First-principles data

substrate-free ZrO₂ film 6 cation layers thick, cut parallel to the (001) plane of the monoclinic P21/c crystal, 2×1, no adsorbates, 2 Sc_Zr + 1 V_O / 54 Å², dopants in the outermost cation layer
functional: r2SCAN+rVV10
remark: not checked against measurements
mean Sc ECoN: 4.05
average nearest-neighbor bond length of Sc: 1.999 Å
mean Sc Bader charge: 2.04 e
minimum Sc–Sc separation: 3.78 Å
shortest Sc–vacancy distance d(Sc–V_O): 2.32 Å
avg. bond-vector change (far from dopants): 0.02 Å